Calculated properties

At the PET-OMat-S (machine-learned potential) level, Ga$_{3}$NiZr$_{2}$ (R-3m, no. 166) shows an elastic modulus C$_{44}$ of 75.97 GPa, a Poisson's ratio (Voigt–Reuss–Hill average) of 0.246, a polycrystalline longitudinal elastic wave velocity v$_{l}$ of 5.389 km s⁻¹, a v$_{t}$ (polycrystal) of 3.129 km s⁻¹ and a Debye temperature Θ$_{D}$ from the average sound velocity of 406.6 K.
At the MACE-MPA-0 (machine-learned potential) level, Al$_{2}$In$_{3}$BSb$_{6}$ (P3m1, no. 156) shows an elastic modulus C$_{44}$ of 16.98 GPa, a Poisson's ratio (Voigt–Reuss–Hill average) of 0.321, an empirical Vickers hardness estimate of 2.938 GPa, a polycrystalline longitudinal elastic wave velocity v$_{l}$ of 3.813 km s⁻¹, a v$_{t}$ (polycrystal) of 1.957 km s⁻¹ and a Debye temperature Θ$_{D}$ from the average sound velocity of 207.6 K.